Formula, Case, Method, Remark, Defect charge q stable over the whole Si0.5Ge0.5 bandgap [e]
Ge dangling bond (backed by two Si and one Ge) with added H near the interface of SiO2 on relaxed Si0.5Ge0.5(001), "within Si0.5Ge0.5, 0.9 Å from interface no. 1", DFT-HSE06, one site in one model; shallow levels aren't counted; a lower structure may be missing, 0.00
H interstitial near the interface between HfO2/SiO2 and Si0.5Ge0.5(001) strained to Si, "3.0 Å into the amorphous SiO2 from interface 2, the first interface of SiO2 with HfO2, bonded to 1 O at charge +1, bonded to 1 Si at charge -1", DFT-HSE06, one site in one model; shallow levels aren't counted, -1